Mg₆PSe₅ (No. 8), near configuration
functional: HSE
calculated widest gap near the Fermi level: 2.436 eV
calculated gap between filled and empty levels: 2.436 eV

Te₆Zr₅ (No. 164), Ti at the Zr position (Ti_Zr) (site 4 of 4), 1/15 substitution
functional: PET-OMat-S (machine-learned potential)
substitution energy: 0.5 eV

Cs2TcFCl5 (I4mm)
functional: r²SCAN+SOC
remark: doubtful: the average over energy may be far from the value at the Fermi level itself, and can even change the other way
density of states within about 0.4 eV of the Fermi level: 0.869 states/eV per atom

As₂LaO₈Sr (No. 82), neutral missing O atom (v_O) (site 2 of 2), 24 atoms per supercell
functional: r²SCAN
mean outward shift of the defect site's first shell of neighbours: 0.937 Å
largest shift of a host atom: 0.954 Å